Relaxed structures from a DFT study of Ge on Ga's site at the Ga core of the 90° Shockley partial in GaAs (F-43m)

They can include metastable forms and reference structures, such as a clean host or a free molecule. Learned potentials proposed many of the starting structures, and made any amorphous part.

The defect in the dipole's cell (As288Ga287Ge, charge -1), relaxed in r2SCAN:
576
Lattice="19.6274 -19.6999 0.0151 21.968 19.6999 -0.0305 0 0 16.0337" pbc="T T T"
Ga 22.715 -15.992 0.011
As 22.619 -13.535 0.01
Ga 17.993 -12.712 0.011
Ga 24.899 -12.671 0.004
As 10.978 -10.256 0.016
As 17.966 -10.249 0.01
As 24.876 -10.229 0.006
Ga 20.287 -9.432 0.011
As 20.326 -6.973 0.014
As 27.203 -6.981 0.01
Ga 29.51 -6.192 0.025
Ga 8.591 -6.124 0.014
Ga 15.699 -6.149 0.007
Ga 22.647 -6.147 0.015
As 8.494 -3.664 0.016
As 15.83 -3.687 0.007
As 22.775 -3.689 0.019
As 29.56 -3.742 0.022
Ga 3.808 -2.866 0.012
Ga 18.197 -2.873 0.016
Ga 25.105 -2.86 0.022
As 18.547 -0.428 0.019
Ga 1.107 0.417 0.02
Ga 20.879 0.42 0.018
As 35.439 2.814 -0.013
As 21.151 2.871 0.013
As 14.354 3.005 0.006
Ga 16.669 3.743 0.014
Ga 23.49 3.702 0.017
As 30.6 6.105 0.011
As 16.7 6.176 0.01
As 23.587 6.16 0.008
Ga 19.002 6.987 0.004
Ga 25.921 6.969 0.012
Ga 32.937 6.95 -0.009
As 12.129 9.418 -0.006
As 19.019 9.433 0
As 25.948 9.434 0
Ga 14.436 10.188 0.007
Ga 21.319 10.263 -0.005
Ga 28.273 10.255 0.006
As 14.416 12.613 0.026
As 21.279 12.717 -0.015
As 28.244 12.722 -0.009
Ga 23.581 13.543 -0.015
As 23.473 15.998 -0.027
As 3.451 -0.415 0.079
Ga 7.915 0.409 0.062
Ga 30.595 3.617 0.053
Ga 31.878 -3.027 0.15
Ge 13.862 0.627 0.275
As 32.441 -0.637 0.556
Ga 11.535 0.616 1.364
As 34.705 -0.625 1.736
Ga 12.17 -6.068 1.944
As 12.224 -3.58 1.852
As 10.966 2.955 1.893
As 16.974 -16.821 2.006
Ga 19.275 -15.985 2.014
As 19.166 -13.531 2.013
As 26.04 -13.499 1.993
Ga 14.467 -12.747 2.013
Ga 21.47 -12.709 2.013
As 14.465 -10.262 2.008
As 21.44 -10.254 2.013
As 28.302 -10.248 1.996
Ga 30.608 -9.487 2.01
Ga 9.813 -9.399 2.026
Ga 16.798 -9.434 2.017
Ga 23.743 -9.419 2.014
As 30.598 -7.064 2.025
As 16.841 -6.963 2.024
As 23.779 -6.968 2.017
As 9.822 -6.903 2.014
Ga 19.181 -6.152 2.021
Ga 26.087 -6.146 2.016
As 5.022 -3.67 2.024
As 19.313 -3.691 2.03
As 26.202 -3.694 2.025
Ga 35.122 -3.034 1.972
Ga 21.659 -2.856 2.023
Ga 14.656 -2.825 1.974
As 21.996 -0.41 2.017
As 28.853 -0.443 2.03
Ga 17.514 0.433 2.028
Ga 24.378 0.415 1.999
Ga 39.273 0.424 1.966
As 4.234 2.875 2
As 17.728 2.88 2.023
As 24.652 2.868 2.009
Ga 34.149 3.571 1.991
Ga 20.04 3.706 2.018
Ga 27.035 3.651 2.029
Ga 6.484 3.763 1.965
Ga 13.211 3.829 2.002
As 27.093 6.129 2.008
As 34.104 6.076 1.986
As 13.269 6.242 2.003
As 20.131 6.158 2.009
Ga 29.441 6.932 2.034
Ga 8.694 7.024 1.951
Ga 15.577 6.988 2.017
Ga 22.444 6.987 2.01
As 15.58 9.417 2.02
As 22.473 9.445 2.002
As 29.461 9.425 2.008
Ga 17.87 10.243 2.004
Ga 24.789 10.27 2.002
As 17.829 12.687 1.994
As 24.76 12.732 1.992
Ga 20.113 13.524 1.988
Ga 27.077 13.567 1.998
As 20.005 15.976 1.972
Ga 22.282 16.816 1.974
As 21.963 19.273 1.981
Ga 32.905 -6.34 2.064
As 32.901 -3.939 2.131
Ga 28.524 -2.893 2.051
Ga 7.338 -2.792 2.062
As 15.202 -0.385 2.056
Ga 4.646 0.427 2.065
As 31.721 2.795 2.088
As 7.034 -0.337 2.201
Ga 31.184 0.393 2.33
As 11.767 -0.375 3.646
Ga 11.174 -2.774 3.914
As 38.094 -0.432 3.914
Ga 35.699 0.393 3.857
Ga 9.847 3.811 3.946
As 9.843 6.239 3.943
As 20.435 -16.821 4.016
Ga 22.724 -15.988 4.022
As 15.67 -13.549 4.012
As 22.616 -13.537 4.017
Ga 17.99 -12.72 4.016
Ga 24.905 -12.706 4.013
As 10.979 -10.267 4.023
As 17.968 -10.258 4.016
As 24.869 -10.26 4.015
Ga 13.299 -9.395 4.004
Ga 20.288 -9.437 4.017
Ga 27.163 -9.447 4.006
As 20.331 -6.979 4.019
As 27.17 -7.015 4.021
As 13.318 -6.901 3.984
Ga 29.469 -6.243 4.026
Ga 15.671 -6.106 4.018
Ga 22.648 -6.144 4.02
Ga 8.668 -6.01 4.026
As 36.235 -3.769 4.011
As 22.779 -3.691 4.022
As 15.766 -3.629 4.03
As 8.69 -3.498 4.03
Ga 3.781 -2.876 4.016
Ga 18.157 -2.852 4.023
Ga 25.105 -2.858 4.034
As 3.445 -0.42 4.017
As 25.429 -0.417 4.03
Ga 1.124 0.422 3.994
Ga 20.856 0.419 4.029
As 35.404 2.843 3.982
As 14.29 2.883 3.977
As 21.159 2.869 4.016
As 7.568 3 3.993
Ga 16.591 3.695 4.02
Ga 23.502 3.696 4.015
Ga 37.735 3.687 3.973
As 16.684 6.143 4.018
As 23.599 6.16 4.008
Ga 32.935 6.934 4.001
Ga 12.134 7.024 4.01
Ga 18.987 6.966 4.013
Ga 25.934 6.981 4.008
As 12.128 9.447 4.011
As 19.011 9.416 4.005
As 25.969 9.454 4
Ga 14.439 10.2 4.034
Ga 21.31 10.252 4.005
Ga 28.301 10.293 4.005
As 21.27 12.706 3.994
As 28.303 12.781 3.995
Ga 16.682 13.486 4.004
Ga 23.571 13.533 3.993
As 23.455 15.987 3.982
Ga 18.848 16.817 3.969
As 29.517 -3.83 4.052
Ga 31.799 -3.025 4.108
As 18.496 -0.407 4.078
Ga 27.801 0.342 4.121
Ga 14.048 0.422 4.065
As 28.164 2.812 4.053
Ga 30.573 3.585 4.111
As 30.599 6.084 4.059
As 14.418 12.621 4.059
Ga 8.062 0.611 4.289
As 31.451 -0.686 4.427
Ga 10.298 0.609 5.326
As 34.85 -0.476 5.937
Ga 39.253 0.413 5.931
As 10.942 2.925 5.913
As 16.953 -16.828 6.012
Ga 19.261 -15.997 6.019
As 19.157 -13.539 6.023
As 26.041 -13.496 6.028
Ga 14.494 -12.715 6.015
Ga 21.463 -12.716 6.023
As 21.432 -10.26 6.024
As 28.309 -10.25 6.005
As 14.477 -10.242 6.005
Ga 30.609 -9.463 6.029
Ga 9.812 -9.402 6.026
Ga 16.805 -9.424 6.015
Ga 23.734 -9.425 6.017
As 16.843 -6.959 6.01
As 23.765 -6.976 6.027
As 30.602 -7.038 6.035
As 9.822 -6.907 6.027
Ga 19.18 -6.153 6.018
Ga 26.072 -6.154 6.025
Ga 12.166 -6.06 6.008
As 4.998 -3.701 6.011
As 19.306 -3.698 6.016
As 26.178 -3.713 6.041
As 12.22 -3.568 6.008
Ga 21.647 -2.865 6.019
Ga 35.083 -2.935 6.004
Ga 7.3 -2.812 6.016
Ga 28.464 -2.826 6.021
As 21.957 -0.419 6.022
Ga 24.286 0.422 6.013
As 4.23 2.881 6.013
As 17.699 2.863 6.024
As 24.626 2.872 6.025
Ga 13.228 3.727 5.99
Ga 20.022 3.687 6.016
Ga 26.996 3.688 6.03
Ga 34.204 3.661 6.023
Ga 6.491 3.765 6.022
As 20.127 6.146 6.015
As 34.144 6.133 6.003
As 13.257 6.17 5.998
As 27.076 6.155 6.02
Ga 8.704 7.014 5.967
Ga 15.557 6.965 6.023
Ga 22.442 6.973 6.011
Ga 29.422 6.957 6.037
As 15.576 9.402 6.035
As 22.47 9.432 6.006
As 29.455 9.441 6.016
Ga 17.87 10.226 6.009
Ga 24.786 10.255 6.004
As 17.837 12.669 5.999
As 24.75 12.715 5.995
Ga 20.114 13.531 5.996
Ga 27.065 13.543 5.993
As 20.007 15.987 5.98
Ga 22.287 16.826 5.985
As 21.984 19.286 5.969
Ga 32.899 -6.271 6.075
As 32.871 -3.85 6.121
Ga 14.629 -2.784 6.063
As 28.991 -0.465 6.076
As 6.749 -0.4 6.094
Ga 4.469 0.418 6.053
Ga 17.318 0.421 6.082
As 31.888 2.777 6.115
As 14.924 -0.333 6.205
Ga 32.556 0.372 6.268
As 10.197 -0.389 7.631
Ga 10.806 -2.778 7.914
Ga 27.654 0.357 7.899
Ga 35.949 0.385 7.9
Ga 9.864 3.78 7.93
As 20.428 -16.824 8.024
Ga 22.716 -15.992 8.027
As 15.673 -13.535 8.024
As 22.62 -13.535 8.026
Ga 17.991 -12.709 8.028
Ga 24.9 -12.672 8.02
As 10.972 -10.266 8.033
As 17.96 -10.247 8.026
As 24.876 -10.231 8.022
Ga 13.302 -9.426 8.012
Ga 20.28 -9.434 8.027
Ga 27.179 -9.426 8.01
As 20.311 -6.977 8.031
As 27.199 -6.985 8.024
As 13.345 -6.948 7.991
Ga 22.628 -6.153 8.028
Ga 29.503 -6.188 8.037
Ga 8.591 -6.121 8.031
Ga 15.692 -6.142 8.021
As 36.234 -3.793 7.99
As 8.498 -3.662 8.033
As 15.819 -3.684 8.02
As 22.737 -3.701 8.035
As 29.542 -3.746 8.028
Ga 3.81 -2.865 8.027
Ga 18.181 -2.872 8.027
Ga 25.053 -2.862 8.023
As 18.518 -0.428 8.027
As 25.307 -0.42 8.047
As 38.246 -0.439 7.978
Ga 1.115 0.417 8.036
Ga 20.842 0.419 8.016
As 28.128 2.814 8.026
As 35.438 2.82 8.008
As 7.625 2.883 8
As 21.142 2.867 8.026
As 14.362 3.001 8.017
Ga 23.481 3.698 8.025
Ga 37.743 3.705 7.999
Ga 16.646 3.754 8.026
As 30.588 6.069 8.031
As 9.839 6.211 7.964
As 16.714 6.185 8.025
As 23.585 6.157 8.022
Ga 32.92 6.936 8.006
Ga 12.135 6.993 7.997
Ga 19.01 6.992 8.019
Ga 25.917 6.973 8.024
As 12.132 9.419 8.003
As 19.026 9.437 8.016
As 25.946 9.436 8.015
Ga 14.43 10.212 8.037
Ga 21.324 10.264 8.009
Ga 28.273 10.254 8.021
As 21.282 12.718 8
As 28.244 12.721 8.006
Ga 16.687 13.47 7.998
Ga 23.583 13.543 8
As 23.476 15.998 7.988
Ga 18.852 16.797 7.99
As 3.456 -0.414 8.094
Ga 7.907 0.403 8.072
Ga 30.541 3.561 8.071
As 14.405 12.645 8.066
Ga 31.846 -3.013 8.173
Ga 13.882 0.623 8.298
As 32.36 -0.622 8.604
Ga 11.635 0.614 9.315
As 34.671 -0.604 9.732
As 12.231 -3.571 9.87
As 10.964 2.933 9.913
As 16.981 -16.819 10.021
Ga 19.28 -15.984 10.03
As 19.166 -13.531 10.028
As 26.042 -13.501 10.008
Ga 14.458 -12.755 10.028
Ga 21.47 -12.711 10.028
As 14.457 -10.268 10.024
As 21.435 -10.257 10.028
As 28.304 -10.252 10.009
Ga 30.616 -9.502 10.022
Ga 9.811 -9.399 10.041
Ga 16.789 -9.435 10.034
Ga 23.737 -9.426 10.029
As 30.605 -7.08 10.024
As 16.827 -6.963 10.044
As 23.764 -6.977 10.029
As 9.823 -6.903 10.03
Ga 19.165 -6.156 10.038
Ga 26.071 -6.163 10.024
Ga 12.169 -6.057 9.96
As 5.025 -3.67 10.039
As 19.284 -3.696 10.05
As 26.156 -3.712 10.023
Ga 35.097 -3.011 9.995
Ga 21.623 -2.863 10.04
Ga 28.464 -2.912 10.027
Ga 14.67 -2.812 10.004
As 28.688 -0.455 9.96
Ga 24.215 0.431 10.033
Ga 39.299 0.429 9.987
As 4.234 2.874 10.016
As 17.719 2.865 10.028
As 24.618 2.872 10.035
Ga 34.135 3.554 10.006
Ga 20.026 3.696 10.033
Ga 27.001 3.674 10.03
Ga 6.484 3.759 9.978
Ga 13.205 3.827 9.986
As 27.077 6.145 10.032
As 34.09 6.062 10.002
As 13.27 6.242 10.022
As 20.131 6.151 10.024
Ga 29.433 6.927 10.042
Ga 8.699 7.021 9.964
Ga 15.576 6.986 10.027
Ga 22.442 6.984 10.025
As 15.584 9.417 10.034
As 22.474 9.443 10.017
As 29.459 9.422 10.023
Ga 17.874 10.241 10.02
Ga 24.788 10.271 10.018
As 17.835 12.685 10.012
As 24.761 12.732 10.008
Ga 20.119 13.522 10.006
Ga 27.078 13.568 10.013
As 20.014 15.973 9.99
Ga 22.29 16.815 9.992
As 21.982 19.273 10.002
Ga 32.89 -6.292 10.109
Ga 7.342 -2.792 10.078
As 15.201 -0.402 10.095
As 21.883 -0.412 10.058
Ga 4.65 0.427 10.082
Ga 17.491 0.411 10.059
As 31.687 2.746 10.119
As 32.85 -3.866 10.198
As 7.035 -0.338 10.217
Ga 30.966 0.365 10.353
As 11.741 -0.364 11.647
Ga 35.71 0.4 11.841
Ga 11.177 -2.756 11.928
As 38.1 -0.431 11.919
Ga 9.847 3.811 11.936
As 20.437 -16.823 12.033
Ga 22.726 -15.992 12.038
As 15.67 -13.547 12.027
As 22.615 -13.541 12.033
Ga 17.99 -12.72 12.03
Ga 24.904 -12.715 12.027
As 10.975 -10.27 12.038
As 17.965 -10.259 12.031
As 24.862 -10.271 12.03
Ga 27.157 -9.47 12.019
Ga 13.296 -9.397 12.02
Ga 20.285 -9.44 12.032
As 20.322 -6.983 12.035
As 27.154 -7.04 12.028
As 13.315 -6.904 12
Ga 29.466 -6.327 12.027
Ga 22.638 -6.152 12.033
Ga 15.667 -6.11 12.048
Ga 8.668 -6.008 12.04
As 29.448 -3.917 12.014
As 36.236 -3.764 12.015
As 22.754 -3.699 12.035
As 8.694 -3.497 12.046
Ga 3.787 -2.877 12.032
Ga 25.073 -2.872 12.029
As 3.456 -0.42 12.039
As 25.325 -0.42 12.027
Ga 1.137 0.422 12.016
Ga 27.641 0.385 11.96
As 35.412 2.846 11.991
As 14.284 2.876 11.977
As 21.148 2.871 12.04
As 7.567 3.001 12.008
Ga 16.585 3.685 12.02
Ga 23.486 3.708 12.035
Ga 37.743 3.692 11.985
As 16.685 6.134 12.027
As 9.842 6.238 11.961
As 23.593 6.17 12.031
Ga 32.932 6.932 12.016
Ga 12.135 7.016 12.025
Ga 18.987 6.961 12.026
Ga 25.926 6.993 12.029
As 12.13 9.44 12.031
As 19.014 9.411 12.02
As 25.967 9.463 12.022
Ga 14.44 10.194 12.044
Ga 21.313 10.249 12.021
Ga 28.3 10.296 12.019
As 21.275 12.703 12.01
As 28.304 12.783 12.011
Ga 16.688 13.488 12.018
Ga 23.574 13.531 12.01
As 23.462 15.986 11.999
Ga 18.853 16.817 11.981
As 15.759 -3.634 12.064
Ga 18.147 -2.856 12.055
As 18.48 -0.41 12.121
Ga 14.024 0.414 12.066
Ga 20.824 0.424 12.089
As 28.138 2.82 12.053
Ga 30.565 3.59 12.122
As 30.59 6.085 12.073
As 14.424 12.619 12.069
Ga 31.666 -3.049 12.203
Ga 8.056 0.613 12.306
As 31.142 -0.644 12.687
Ga 10.298 0.612 13.329
As 28.881 -0.615 13.812
As 34.81 -0.475 13.894
Ga 39.252 0.416 13.941
As 10.927 2.927 13.922
As 16.955 -16.827 14.025
Ga 19.264 -15.997 14.034
As 19.156 -13.54 14.038
As 26.039 -13.498 14.046
Ga 14.5 -12.711 14.032
Ga 21.463 -12.72 14.039
As 21.429 -10.264 14.039
As 28.306 -10.253 14.024
As 14.48 -10.239 14.021
Ga 30.61 -9.476 14.049
Ga 9.813 -9.402 14.042
Ga 16.81 -9.427 14.034
Ga 23.731 -9.436 14.033
As 16.85 -6.964 14.032
As 23.757 -6.988 14.039
As 9.82 -6.908 14.042
Ga 19.186 -6.155 14.04
Ga 26.065 -6.191 14.037
Ga 12.165 -6.068 14.024
As 4.998 -3.701 14.029
As 19.316 -3.699 14.04
As 26.133 -3.746 14.042
As 12.208 -3.576 14.024
Ga 28.44 -3.018 14.011
Ga 21.658 -2.864 14.047
Ga 35.079 -2.938 14
Ga 7.301 -2.815 14.028
As 4.23 2.88 14.032
As 17.701 2.872 14.036
As 24.622 2.881 14.044
Ga 13.212 3.713 13.976
Ga 20.027 3.694 14.04
Ga 26.986 3.69 14.035
Ga 34.227 3.672 14.035
Ga 6.49 3.764 14.037
As 34.15 6.142 14.018
As 13.257 6.159 14.021
As 20.124 6.15 14.035
As 27.076 6.156 14.036
Ga 8.702 7.013 13.982
Ga 15.559 6.951 14.028
Ga 22.439 6.979 14.034
As 15.579 9.386 14.04
As 22.469 9.436 14.027
As 29.453 9.447 14.031
Ga 17.87 10.221 14.022
Ga 24.785 10.259 14.025
As 17.841 12.665 14.01
As 24.751 12.717 14.015
Ga 20.118 13.528 14.01
Ga 27.066 13.543 14.01
As 20.012 15.984 13.99
Ga 22.29 16.826 13.999
As 21.982 19.286 13.981
As 30.602 -7.051 14.055
Ga 32.902 -6.293 14.08
As 32.87 -3.866 14.129
Ga 14.609 -2.808 14.101
As 6.758 -0.402 14.119
As 21.98 -0.417 14.059
Ga 4.475 0.418 14.079
Ga 17.34 0.437 14.124
Ga 24.308 0.433 14.055
As 31.904 2.807 14.126
Ga 29.421 6.966 14.051
As 14.924 -0.332 14.232
Ga 32.553 0.407 14.357
As 10.215 -0.394 15.645
Ga 10.803 -2.793 15.934
Ga 35.915 0.367 15.897
Ga 9.858 3.788 15.934
As 20.427 -16.824 16.043
As 15.675 -13.536 16.04
Ga 13.31 -9.424 16.03
Ga 27.18 -9.424 16.029
As 13.35 -6.948 16.007
As 36.238 -3.795 15.986
As 25.514 -0.419 15.992
As 38.226 -0.439 15.975
Ga 27.922 0.401 16
As 7.624 2.885 16.02
As 28.191 2.851 16.014
Ga 37.744 3.7 16.013
As 9.834 6.216 15.983
Ga 12.131 6.992 16.015
Ga 16.688 13.465 16.006
Ga 18.854 16.798 15.994
